Computed values

With r2SCAN+rVV10, we obtain for monoclinic ScOF a net magnetic moment μ of 0.00 Bohr magnetons per atom.
Calculations on a neutral Sb vacancy in BaPd2Sb2 [I4/mmm] (Sb-rich) with DFT (r2SCAN) yield a ΔEf of 1.97 eV.